Calculated properties

trigonal iron cobalt nickel silicide (Fe3Co4Ni2Si3) (P-3m1), (0001) in-plane biaxial strain of -1% by PBE -> net magnetic moment μ 1.10 Bohr magnetons per atom
rhombohedral silver chromium sulfide (AgCrS2) (R3m), ε_[0001] = -2%, uniaxial by r²SCAN+rVV10 -> net magnetic moment μ 0.75 Bohr magnetons per atom
B2 MnAu (Pm-3m), +3% biaxial strain in the (111) plane by PBE -> net magnetic moment μ 0.00 Bohr magnetons per atom
hexagonal copper zinc oxide (CuZnO2) (P-6m2) by LDA (remark: doubtful) -> net magnetic moment μ 0.00 Bohr magnetons per atom
K2RuCl3Br3 (R3m), +2% biaxial strain in the (0001) plane by PBE -> net magnetic moment μ 0.22 Bohr magnetons per atom
CoZnO2 (P-4m2) by PBEsol -> net magnetic moment μ 0.00 Bohr magnetons per atom
tetragonal strontium ruthenium tin oxide (Sr2RuSnO6) (I4/m), at p = 5 GPa by HSEsol -> net magnetic moment μ 0.20 Bohr magnetons per atom
AlB2Mn2 MAB phase (Cmmm) by PBE -> net magnetic moment μ 0.15 Bohr magnetons per atom
tetragonal Fe4RhCo3 intermetallic (P4/mmm), -3.6% equibiaxial strain in (001), other strain components zero by LDA -> net magnetic moment μ 2.03 Bohr magnetons per atom
trigonal GeMnO6Sr2 (P-3m1) by PBEsol (remark: not the ground state) -> net magnetic moment μ 0.30 Bohr magnetons per atom
tetragonal barium iron niobium oxide (Ba2FeNbO6) (P4/mmm), ordered P4/mmm structure with 67% unlike-atom pairs by LDA+U -> net magnetic moment μ 0.50 Bohr magnetons per atom
orthorhombic B3CCrGd (Pbam) by PBE+U -> net magnetic moment μ 0.00 Bohr magnetons per atom
cubic MnNi2Al intermetallic (Fm-3m), ε_[001] = +3%, uniaxial by LDA -> net magnetic moment μ 0.98 Bohr magnetons per atom
orthorhombic CoGeRuSi (Pmm2), cell parameters taken from CoNiGeSi by LDA -> net magnetic moment μ 0.11 Bohr magnetons per atom
trigonal Ag2CoAl intermetallic (P3m1) by LDA (VWN) (remark: doubtful) -> net magnetic moment μ 0.23 Bohr magnetons per atom
orthorhombic Fe2CoNi intermetallic (Pmm2), sheared by +3.6% between the [001] and [010] axes by r²SCAN+rVV10 -> net magnetic moment μ 1.96 Bohr magnetons per atom